Q: What does r²SCAN give for BaCaGaGe (space group Amm2)?
A: The calculated band gap is 0.00 eV.

Q: What does r2SCAN+U give for Pu2CeO6 (space group No. 164)?
A: The volume is 13.3 Å³/atom.

Task: estimate the r2SCAN+U result for VCaF4 (space group No. 15).
Answer: site moments (V) 2.22 μB

Q: What does r²SCAN give for Co7Mg4As6 (space group No. 229)?
A: The field gradient Vzz (Mg) is 2.53 ×10²¹ V/m², the field gradient's asymmetry (Mg) is 0.02, the quadrupole coupling size (Mg) is 12.2 MHz, the highest NQR line (Mg) is 3.66 MHz, the field gradient Vzz (As) is 1.40 ×10²¹ V/m² and the field gradient's asymmetry (As) is 0.85.

Task: estimate the r2SCAN+rVV10 result for Tl2AgBrCl3 (space group Amm2).
Answer: quadrupole coupling size (Br) 238 MHz and highest NQR line (Br) 119 MHz

Task: estimate the r2SCAN+rVV10 result for C3H13Cl2N3OPt (space group No. 2).
Answer: electrons per atom (filled shells, N 2p) 3.8, band centre from the valence band top (filled shells, N 2p) -7.33 eV, electrons per atom (filled shells, H 1s) 0.6, band centre from the valence band top (filled shells, H 1s) -7.42 eV, electrons per atom (filled shells, Pt 5d) 8.6 and band centre from the valence band top (filled shells, Pt 5d) -2.32 eV

Q: What does r²SCAN give for Al5Cu5Y2 (space group No. 47)?
A: The mean Bader basin volume (Y) is 15.8 Å³, the mean Bader basin volume (Cu) is 19.1 Å³ and the mean Bader basin volume (Al) is 13.1 Å³.

Task: estimate the r2SCAN shifted to the HSE06 gap result for Ba3ScCO3F7 (space group No. 63).
Answer: refractive index at long wavelengths 1.58, electronic permittivity 2.49, refractive index at 589 nm 1.59, birefringence at long wavelengths 0.075, birefringence at 589 nm 0.079 and Abbe number 78

Q: What does r2SCAN+rVV10 give for Rh2Bi5 (space group C2/c)?
A: The electrons per atom (filled shells, Rh 4d) is 8.5, the band centre from the Fermi level (filled shells, Rh 4d) is -2.42 eV, the electrons per atom (filled shells, Bi 6s) is 1.9, the band centre from the Fermi level (filled shells, Bi 6s) is -11.02 eV, the electrons per atom (filled shells, Bi 6p) is 3.0 and the band centre from the Fermi level (filled shells, Bi 6p) is -3.30 eV.

Q: What does r²SCAN give for Ni2La7Te2 (space group No. 44)?
A: The nearest neighbours (La–Ni) is 2.87 Å and the nearest neighbours (La–Te) is 3.32 Å.

Task: estimate the HSE06 result for ordered SeI0.5Br0.5 (space group No. 15).
Answer: calculated band gap 1.11 eV

Q: What does r²SCAN give for Pd2Ag5F12 (space group No. 2)?
A: The electron density of states mass is 12 m_e, the effective density of conduction states at 300 K is 1.1e+21 per cm³, the distance to the next conduction band of its spin is 0.00 eV, the hole mass is 9.1 m_e, the hole density of states mass is 7.8 m_e and the effective density of valence states at 300 K is 5.5e+20 per cm³.